Calculated properties

r2SCAN meta-GGA predicts that C-doped AlP (F-43m, 7.6×10²⁰ cm⁻³, 3.12% of Al sites substituted) (periodic dopants in the neutral charge state, lattice vectors of the r2SCAN-relaxed undoped host, spin-orbit effects omitted) (remark: not checked against measurements) has a theoretical mean energy of the minority-spin impurity band in the gap (above the valence band edge) of 1.76 eV, a theoretical bottom of the minority-spin impurity band in the gap (above the valence band edge) of 1.47 eV, a theoretical top of the minority-spin impurity band in the gap (above the valence band edge) of 1.85 eV, a filling of the minority-spin impurity band in the gap of 11 %, a share on C of the minority-spin impurity band in the gap of 22 % and a share on C's neighbors of the minority-spin impurity band in the gap of 38 %.